Simulation summary

RPBE on rescaled r2SCAN geometries gives a free-standing 0.93 nm thick (0001) film of Ti (P63/mmc) (4 atomic layers) (remark: not checked against measurements; the relaxation wasn't fully converged) an excess energy with respect to bulk at 0 K of 0.426 eV atom⁻¹ and a (E − E$_{bulk}$)/A at 0 K (A the nominal surface area) of 1.79 J m⁻².